First-principles data

crystal & space group & system & functional & net magnetic moment of the vacancy supercell relative to the pristine supercell [μB] \\
\hline
Th2MoO4(AsO4)2 & C2/c & v_O (q = 0) & r2SCAN meta-GGA & 0.00 \\